Calculated properties

monoclinic K2Zn3O4 [C2/c] by r2SCAN0 -> computed widest band gap in the vicinity of the Fermi level 4.093 eV, computed E_gap (HOMO-LUMO) 4.093 eV